[HSE06 on r2SCAN geometries] InGaZnO₄ in a low-density amorphous state at 5.53 g/cm³, H atom (of a hydroxyl; nearest O at 0.979 and 2.02 Å; its O has Ga at 1.92 Å (which has 5 O), Zn at 2.09 Å (4 O), Zn at 2.13 Å (4 O)) at interstitial H (charge +1; as a hydroxyl; nearest metals Zn at 2.4 Å, Zn at 2.4 Å, Zn at 2.4 Å, Ga at 2.4 Å and In at 2.7 Å) (remark: such values missed their lab check, which had only other elements; a learned potential made the glass): C_Q(²H) = 0.255 MHz, EFG asymmetry parameter η = 0.05